Calculated properties

## silicon clathrate VIII, substitutional P dopant (site 2 of 4), x_P = 2.17%
HSE06 hybrid DFT results
remark: doubtful
total spin magnetic moment of the cell: 1 Bohr magnetons